{"compound": "cubic BAs", "space_group": "F-43m", "system": "Hf on B's site, charge +1, Hf relaxed off the site, no free-carrier scattering, 1e20 defects/cm³", "method": "r2SCAN + T-matrix and Boltzmann transport", "remark": "this method missed its lab check on dopants that give free carriers", "mean phonon-defect scattering rate from the mass change alone (1.5 THz) [ns⁻¹]": 1.7, "mean phonon-defect scattering rate from the mass change alone (2 THz) [ns⁻¹]": 8.4, "mean phonon-defect scattering rate from the mass change alone (3 THz) [ns⁻¹]": 220, "mean phonon-defect scattering rate from the mass change alone (4 THz) [ns⁻¹]": 97, "mean phonon-defect scattering rate from the mass change alone (6 THz) [ns⁻¹]": 41, "mean phonon-defect scattering rate from the mass change alone (8 THz) [ns⁻¹]": 65}
{"compound": "beta-gallium oxide", "system": "H_O center, threefold (two tetrahedral Ga neighbors) O site, charge +1, no free-carrier scattering, 1e20 defects/cm³", "method": "PBEsol (partly with r2SCAN force constants) + T-matrix and Boltzmann transport", "remark": "the same calculation in r2SCAN missed its lab check on dopants that give free carriers", "mean phonon-defect scattering rate from the mass change alone (1.5 THz) [ns⁻¹]": 0.018, "mean phonon-defect scattering rate from the mass change alone (2 THz) [ns⁻¹]": 0.065, "mean phonon-defect scattering rate from the mass change alone (3 THz) [ns⁻¹]": 0.35, "mean phonon-defect scattering rate from the mass change alone (4 THz) [ns⁻¹]": 1.0, "mean phonon-defect scattering rate from the mass change alone (6 THz) [ns⁻¹]": 17}
{"compound": "4H-silicon carbide", "space_group": "#186", "system": "As_Si center, 4H polytype, quasi-cubic (k) Si site, charge +1, no free-carrier scattering, 1e20 defects/cm³", "method": "HSE06 (partly with r2SCAN force constants) + T-matrix and Boltzmann transport", "remark": "the same calculation in r2SCAN missed its lab check on dopants that give free carriers", "mean phonon-defect scattering rate from the mass change alone (2 THz) [ns⁻¹]": 0.23, "mean phonon-defect scattering rate from the mass change alone (3 THz) [ns⁻¹]": 1.4, "mean phonon-defect scattering rate from the mass change alone (4 THz) [ns⁻¹]": 6.4, "mean phonon-defect scattering rate from the mass change alone (6 THz) [ns⁻¹]": 120, "mean phonon-defect scattering rate from the mass change alone (8 THz) [ns⁻¹]": 120, "mean phonon-defect scattering rate from the mass change alone (12 THz) [ns⁻¹]": 55}
{"compound": "α-alumina", "space_group": "#167", "system": "As_Al center, charge -2, As relaxed off the site, no free-carrier scattering, 1e20 defects/cm³", "method": "PBEsol (partly with r2SCAN force constants) + T-matrix and Boltzmann transport", "remark": "the same calculation in r2SCAN missed its lab check on dopants that give free carriers", "mean phonon-defect scattering rate from the mass change alone (2 THz) [ns⁻¹]": 0.30, "mean phonon-defect scattering rate from the mass change alone (3 THz) [ns⁻¹]": 2.1, "mean phonon-defect scattering rate from the mass change alone (4 THz) [ns⁻¹]": 11, "mean phonon-defect scattering rate from the mass change alone (6 THz) [ns⁻¹]": 150, "mean phonon-defect scattering rate from the mass change alone (8 THz) [ns⁻¹]": 77, "mean phonon-defect scattering rate from the mass change alone (12 THz) [ns⁻¹]": 36}
{"compound": "rhombohedral indium gallium zinc oxide", "space_group": "#160", "system": "Cr_In center, ordered model, neutral, 3 unpaired electrons, 1e20 defects/cm³", "method": "r2SCAN + T-matrix and Boltzmann transport", "remark": "this method missed its lab check; leaves out scattering by the defect's spin or reorientation; the real, disordered material conducts heat much less well", "mean phonon-defect scattering rate from the mass change alone (0.5 THz) [ns⁻¹]": 0.0045, "mean phonon-defect scattering rate from the mass change alone (1 THz) [ns⁻¹]": 0.067, "mean phonon-defect scattering rate from the mass change alone (1.5 THz) [ns⁻¹]": 0.35, "mean phonon-defect scattering rate from the mass change alone (2 THz) [ns⁻¹]": 0.84, "mean phonon-defect scattering rate from the mass change alone (3 THz) [ns⁻¹]": 11, "mean phonon-defect scattering rate from the mass change alone (4 THz) [ns⁻¹]": 16}
{"compound": "zincite (zinc oxide)", "system": "Zr_Zn center, charge +2, no free-carrier scattering, 1e20 defects/cm³", "method": "r2SCAN + T-matrix and Boltzmann transport", "remark": "this method missed its lab check on dopants that give free carriers; the change in the bonds probably reaches beyond the atoms calculated", "mean phonon-defect scattering rate from the mass change alone (1.5 THz) [ns⁻¹]": 0.18, "mean phonon-defect scattering rate from the mass change alone (2 THz) [ns⁻¹]": 0.80, "mean phonon-defect scattering rate from the mass change alone (3 THz) [ns⁻¹]": 8.6, "mean phonon-defect scattering rate from the mass change alone (4 THz) [ns⁻¹]": 7.4}
{"compound": "wurtzite AlN", "space_group": "P63mc", "system": "Pb on Al's site, charge -1, no free-carrier scattering, 1e20 defects/cm³", "method": "HSE06 (partly with r2SCAN force constants) + T-matrix and Boltzmann transport", "remark": "the same calculation in r2SCAN missed its lab check on dopants that give free carriers", "mean phonon-defect scattering rate from the mass change alone (2 THz) [ns⁻¹]": 11, "mean phonon-defect scattering rate from the mass change alone (3 THz) [ns⁻¹]": 260, "mean phonon-defect scattering rate from the mass change alone (4 THz) [ns⁻¹]": 440, "mean phonon-defect scattering rate from the mass change alone (6 THz) [ns⁻¹]": 80, "mean phonon-defect scattering rate from the mass change alone (8 THz) [ns⁻¹]": 57, "mean phonon-defect scattering rate from the mass change alone (12 THz) [ns⁻¹]": 77}
{"compound": "zinc-blende indium phosphide", "system": "substitutional vanadium on the In site, neutral, 2 unpaired electrons, 1e20 defects/cm³", "method": "r2SCAN + T-matrix and Boltzmann transport", "remark": "this method missed its lab check; leaves out scattering by the defect's spin or reorientation", "mean phonon-defect scattering rate from the mass change alone (0.5 THz) [ns⁻¹]": 0.015, "mean phonon-defect scattering rate from the mass change alone (1 THz) [ns⁻¹]": 0.30, "mean phonon-defect scattering rate from the mass change alone (1.5 THz) [ns⁻¹]": 2.3, "mean phonon-defect scattering rate from the mass change alone (2 THz) [ns⁻¹]": 13, "mean phonon-defect scattering rate from the mass change alone (3 THz) [ns⁻¹]": 60}
{"compound": "zinc-blende Ge0.5Si0.5", "system": "Hf_Ge center, ordered model, neutral, Hf relaxed off the site, 1e20 defects/cm³", "method": "PBEsol (partly with r2SCAN force constants) + T-matrix and Boltzmann transport", "remark": "the same calculation in r2SCAN missed its lab check; from a small supercell, whose images affect the defect strongly; the real, disordered material conducts heat much less well", "mean phonon-defect scattering rate from the mass change alone (0.5 THz) [ns⁻¹]": 0.027, "mean phonon-defect scattering rate from the mass change alone (1 THz) [ns⁻¹]": 0.60, "mean phonon-defect scattering rate from the mass change alone (1.5 THz) [ns⁻¹]": 6.5, "mean phonon-defect scattering rate from the mass change alone (2 THz) [ns⁻¹]": 100, "mean phonon-defect scattering rate from the mass change alone (3 THz) [ns⁻¹]": 31, "mean phonon-defect scattering rate from the mass change alone (4 THz) [ns⁻¹]": 31}
{"compound": "cubic carbon", "space_group": "#227", "system": "Zn_C center, charge -2, no free-carrier scattering, 1e20 defects/cm³", "method": "r2SCAN + T-matrix and Boltzmann transport", "remark": "this method missed its lab check on dopants that give free carriers", "mean phonon-defect scattering rate from the mass change alone (4 THz) [ns⁻¹]": 1.1, "mean phonon-defect scattering rate from the mass change alone (6 THz) [ns⁻¹]": 9.1, "mean phonon-defect scattering rate from the mass change alone (8 THz) [ns⁻¹]": 71, "mean phonon-defect scattering rate from the mass change alone (12 THz) [ns⁻¹]": 300, "mean phonon-defect scattering rate from the mass change alone (16 THz) [ns⁻¹]": 80, "mean phonon-defect scattering rate from the mass change alone (24 THz) [ns⁻¹]": 75}
{"compound": "diamond-cubic germanium", "system": "Ta_Ge center, charge -1, 2 unpaired electrons, no free-carrier scattering, 1e20 defects/cm³", "method": "PBEsol (partly with r2SCAN force constants) + T-matrix and Boltzmann transport", "remark": "the same calculation in r2SCAN missed its lab check on dopants that give free carriers; leaves out scattering by the defect's spin or reorientation; from a small supercell, whose images affect the defect strongly; the host's gap nearly or wholly closes in this functional; sensitive to a small gap between the defect's levels", "mean phonon-defect scattering rate from the mass change alone (0.5 THz) [ns⁻¹]": 0.034, "mean phonon-defect scattering rate from the mass change alone (1 THz) [ns⁻¹]": 0.86, "mean phonon-defect scattering rate from the mass change alone (1.5 THz) [ns⁻¹]": 21, "mean phonon-defect scattering rate from the mass change alone (2 THz) [ns⁻¹]": 39, "mean phonon-defect scattering rate from the mass change alone (3 THz) [ns⁻¹]": 19, "mean phonon-defect scattering rate from the mass change alone (4 THz) [ns⁻¹]": 13}
{"compound": "cubic boron nitride", "space_group": "#216", "system": "La_B center, neutral, 1e20 defects/cm³", "method": "r2SCAN + T-matrix and Boltzmann transport", "remark": "this method missed its lab check", "mean phonon-defect scattering rate from the mass change alone (3 THz) [ns⁻¹]": 4.1, "mean phonon-defect scattering rate from the mass change alone (4 THz) [ns⁻¹]": 24, "mean phonon-defect scattering rate from the mass change alone (6 THz) [ns⁻¹]": 1000, "mean phonon-defect scattering rate from the mass change alone (8 THz) [ns⁻¹]": 180, "mean phonon-defect scattering rate from the mass change alone (12 THz) [ns⁻¹]": 61, "mean phonon-defect scattering rate from the mass change alone (16 THz) [ns⁻¹]": 56}
{"compound": "MgO", "space_group": "Fm-3m", "system": "N on O's site, charge +1, 2 unpaired electrons, no free-carrier scattering, 1e20 defects/cm³", "method": "HSE06 (partly with r2SCAN force constants) + T-matrix and Boltzmann transport", "remark": "the same calculation in r2SCAN missed its lab check on dopants that give free carriers; leaves out scattering by the defect's spin or reorientation", "mean phonon-defect scattering rate from the mass change alone (2 THz) [ns⁻¹]": 0.00056, "mean phonon-defect scattering rate from the mass change alone (3 THz) [ns⁻¹]": 0.0027, "mean phonon-defect scattering rate from the mass change alone (4 THz) [ns⁻¹]": 0.0079, "mean phonon-defect scattering rate from the mass change alone (6 THz) [ns⁻¹]": 0.033, "mean phonon-defect scattering rate from the mass change alone (8 THz) [ns⁻¹]": 0.050, "mean phonon-defect scattering rate from the mass change alone (12 THz) [ns⁻¹]": 3.4}
{"compound": "zinc-blende boron phosphide", "system": "W_B center, charge +1, 2 unpaired electrons, no free-carrier scattering, 1e20 defects/cm³", "method": "HSE06 (partly with r2SCAN force constants) + T-matrix and Boltzmann transport", "remark": "the same calculation in r2SCAN missed its lab check on dopants that give free carriers; leaves out scattering by the defect's spin or reorientation; from a small supercell, whose images affect the defect strongly", "mean phonon-defect scattering rate from the mass change alone (1.5 THz) [ns⁻¹]": 1.5, "mean phonon-defect scattering rate from the mass change alone (2 THz) [ns⁻¹]": 6.4, "mean phonon-defect scattering rate from the mass change alone (3 THz) [ns⁻¹]": 140, "mean phonon-defect scattering rate from the mass change alone (4 THz) [ns⁻¹]": 690, "mean phonon-defect scattering rate from the mass change alone (6 THz) [ns⁻¹]": 79, "mean phonon-defect scattering rate from the mass change alone (8 THz) [ns⁻¹]": 70}
{"compound": "beta-Si3N4", "space_group": "P63/m", "system": "Ti on Si's site, neutral, 1e20 defects/cm³", "method": "r2SCAN + T-matrix and Boltzmann transport", "remark": "this method missed its lab check; this method makes the pure crystal's conductivity far too high", "mean phonon-defect scattering rate from the mass change alone (2 THz) [ns⁻¹]": 0.068, "mean phonon-defect scattering rate from the mass change alone (3 THz) [ns⁻¹]": 0.50, "mean phonon-defect scattering rate from the mass change alone (4 THz) [ns⁻¹]": 1.4, "mean phonon-defect scattering rate from the mass change alone (6 THz) [ns⁻¹]": 12, "mean phonon-defect scattering rate from the mass change alone (8 THz) [ns⁻¹]": 28, "mean phonon-defect scattering rate from the mass change alone (12 THz) [ns⁻¹]": 23}
{"compound": "zinc-blende aluminum arsenide", "space_group": "#216", "system": "In_Al center, neutral, 1e20 defects/cm³", "method": "PBEsol (partly with r2SCAN force constants) + T-matrix and Boltzmann transport", "remark": "the same calculation in r2SCAN missed its lab check", "mean phonon-defect scattering rate from the mass change alone (0.5 THz) [ns⁻¹]": 0.029, "mean phonon-defect scattering rate from the mass change alone (1 THz) [ns⁻¹]": 0.68, "mean phonon-defect scattering rate from the mass change alone (1.5 THz) [ns⁻¹]": 8.0, "mean phonon-defect scattering rate from the mass change alone (2 THz) [ns⁻¹]": 73, "mean phonon-defect scattering rate from the mass change alone (3 THz) [ns⁻¹]": 27, "mean phonon-defect scattering rate from the mass change alone (4 THz) [ns⁻¹]": 23}
{"compound": "rutile tin dioxide", "system": "P_Sn center, charge +1, no free-carrier scattering, 1e20 defects/cm³", "method": "r2SCAN + T-matrix and Boltzmann transport", "remark": "this method missed its lab check on dopants that give free carriers", "mean phonon-defect scattering rate from the mass change alone (1.5 THz) [ns⁻¹]": 0.40, "mean phonon-defect scattering rate from the mass change alone (2 THz) [ns⁻¹]": 1.3, "mean phonon-defect scattering rate from the mass change alone (3 THz) [ns⁻¹]": 7.1, "mean phonon-defect scattering rate from the mass change alone (4 THz) [ns⁻¹]": 27, "mean phonon-defect scattering rate from the mass change alone (6 THz) [ns⁻¹]": 57, "mean phonon-defect scattering rate from the mass change alone (8 THz) [ns⁻¹]": 40}
{"compound": "zinc-blende GaAs", "space_group": "F-43m", "system": "Be on Ga's site, charge -1, no free-carrier scattering, 1e20 defects/cm³", "method": "HSE06 (partly with r2SCAN force constants) + T-matrix and Boltzmann transport", "remark": "the same calculation in r2SCAN missed its lab check on dopants that give free carriers", "mean phonon-defect scattering rate from the mass change alone (0.5 THz) [ns⁻¹]": 0.0077, "mean phonon-defect scattering rate from the mass change alone (1 THz) [ns⁻¹]": 0.13, "mean phonon-defect scattering rate from the mass change alone (1.5 THz) [ns⁻¹]": 0.80, "mean phonon-defect scattering rate from the mass change alone (2 THz) [ns⁻¹]": 4.3, "mean phonon-defect scattering rate from the mass change alone (3 THz) [ns⁻¹]": 37, "mean phonon-defect scattering rate from the mass change alone (4 THz) [ns⁻¹]": 17}